DFT results

Compound, System, Functional, Sb 5p contribution to the orbital from which the electron is removed in vertical ionisation [%], C 2p contribution to the orbital from which the electron is removed in vertical ionisation [%], Sb 5s contribution to the orbital from which the electron is removed in vertical ionisation [%], H 1s contribution to the orbital from which the electron is removed in vertical ionisation [%], rms radius of the hole orbital for vertical ionization [Å]
gaseous SbH(tBu)2, name: bis(tert-butyl)hydridoantimony, ωB97M-V//ωB97X-D3(BJ), 62, 20, 10, 6, 2.0